When InP with 1.1×10¹⁵ cm⁻³ Cd at +0.6% strain is calculated with effective-mass theory with HSE06 parameters and dopant level (remark: the next with an even envelope), the energy separation to the next level is 29.0 meV.